Calculated properties

r2SCAN+rVV10 run on InNb4Te4Se4 in R3m finished: vertical energy gap from the conduction band edge to the next band up = 0.28 eV, minimum splitting between the top two valence bands near the VBM = 0.25 eV, minimum eigenvalue of the hole effective-mass tensor = 4.45 mₑ, largest principal effective mass of holes = 8.09 mₑ, energy separation between the VBM and the opposite-spin valence band edge = 0.18 eV, energy separation between the highest and second-highest valence bands at the VBM k-point = 0.40 eV
r2SCAN+rVV10 run on ilmenite-type MgGeO3 in R-3 finished: vertical energy gap from the conduction band edge to the next band up = 2.99 eV, minimum splitting between the top two valence bands near the VBM = 0.01 eV, minimum eigenvalue of the hole effective-mass tensor = 2.91 mₑ, largest principal effective mass of holes = 4.63 mₑ, energy separation between the VBM and the opposite-spin valence band edge = 0.00 eV, energy separation between the highest and second-highest valence bands at the VBM k-point = 0.13 eV
DFT (r2SCAN) run on Li2MgC3 in P-4n2 finished: vertical energy gap from the conduction band edge to the next band up = 1.88 eV, minimum splitting between the top two valence bands near the VBM = 0.00 eV, minimum eigenvalue of the hole effective-mass tensor = 0.48 mₑ, energy separation between the VBM and the opposite-spin valence band edge = 0.00 eV, energy separation between the highest and second-highest valence bands at the VBM k-point = 0.00 eV
r2SCAN+rVV10 run on Pb(SO4)F2 in P2_1/c finished: vertical energy gap from the conduction band edge to the next band up = 0.65 eV, minimum splitting between the top two valence bands near the VBM = 0.00 eV, minimum eigenvalue of the hole effective-mass tensor = 2.38 mₑ, energy separation between the VBM and the opposite-spin valence band edge = 0.00 eV, energy separation between the highest and second-highest valence bands at the VBM k-point = 0.00 eV
DFT (r2SCAN) run on SiC2 in Pna2_1 finished: vertical energy gap from the conduction band edge to the next band up = 0.73 eV, minimum splitting between the top two valence bands near the VBM = 0.89 eV, minimum eigenvalue of the hole effective-mass tensor = 0.34 mₑ, largest principal effective mass of holes = 0.84 mₑ, energy separation between the VBM and the opposite-spin valence band edge = 0.00 eV, energy separation between the highest and second-highest valence bands at the VBM k-point = 1.16 eV
a calculation of effective masses (r2SCAN on HSE06's structure, without spin-orbit coupling) run on SiC in P6cc finished: vertical energy gap from the conduction band edge to the next band up = 0.60 eV, minimum splitting between the top two valence bands near the VBM = 0.17 eV, minimum eigenvalue of the hole effective-mass tensor = 0.86 mₑ, largest principal effective mass of holes = 1.18 mₑ, energy separation between the VBM and the opposite-spin valence band edge = 0.00 eV, energy separation between the highest and second-highest valence bands at the VBM k-point = 0.52 eV [observed: SiC (6H, P63mc): hole mass = 1 m_e (single overall value)]
r2SCAN+rVV10 run on TlGa2(BO3)3 in P-3c1 finished: vertical energy gap from the conduction band edge to the next band up = 0.19 eV, minimum splitting between the top two valence bands near the VBM = 0.00 eV, minimum eigenvalue of the hole effective-mass tensor = 2.16 mₑ, largest principal effective mass of holes = 47.74 mₑ, energy separation between the VBM and the opposite-spin valence band edge = 0.00 eV, energy separation between the highest and second-highest valence bands at the VBM k-point = 0.04 eV
r2SCAN+rVV10 run on TlIn2(BO3)3 in P-3c1 finished: vertical energy gap from the conduction band edge to the next band up = 0.32 eV, minimum splitting between the top two valence bands near the VBM = 0.00 eV, minimum eigenvalue of the hole effective-mass tensor = 1.65 mₑ, largest principal effective mass of holes = 5.81 mₑ, energy separation between the VBM and the opposite-spin valence band edge = 0.00 eV, energy separation between the highest and second-highest valence bands at the VBM k-point = 0.11 eV
DFT (r2SCAN) run on Li3Cu2Al5S10 in Pna21 finished: vertical energy gap from the conduction band edge to the next band up = 0.14 eV, minimum splitting between the top two valence bands near the VBM = 0.00 eV, minimum eigenvalue of the hole effective-mass tensor = 1.79 mₑ, energy separation between the VBM and the opposite-spin valence band edge = 0.00 eV, energy separation between the highest and second-highest valence bands at the VBM k-point = 0.00 eV
r2SCAN+rVV10 run on Ge(SeO4)2 in P-3 finished: vertical energy gap from the conduction band edge to the next band up = 1.90 eV, minimum splitting between the top two valence bands near the VBM = 0.33 eV, minimum eigenvalue of the hole effective-mass tensor = 4.40 mₑ, largest principal effective mass of holes = 5.95 mₑ, energy separation between the VBM and the opposite-spin valence band edge = 0.00 eV, energy separation between the highest and second-highest valence bands at the VBM k-point = 0.72 eV
r2SCAN+rVV10 run on Cd(OH)F in P2_12_12_1 finished: vertical energy gap from the conduction band edge to the next band up = 4.51 eV, minimum splitting between the top two valence bands near the VBM = 0.00 eV, minimum eigenvalue of the hole effective-mass tensor = 2.91 mₑ, largest principal effective mass of holes = 4.53 mₑ, energy separation between the VBM and the opposite-spin valence band edge = 0.00 eV, energy separation between the highest and second-highest valence bands at the VBM k-point = 0.04 eV
DFT (r2SCAN) run on Sr3As2S6 in R3c finished: vertical energy gap from the conduction band edge to the next band up = 0.36 eV, minimum splitting between the top two valence bands near the VBM = 0.00 eV, minimum eigenvalue of the hole effective-mass tensor = 1.20 mₑ, largest principal effective mass of holes = 2.45 mₑ, energy separation between the VBM and the opposite-spin valence band edge = 0.00 eV, energy separation between the highest and second-highest valence bands at the VBM k-point = 0.17 eV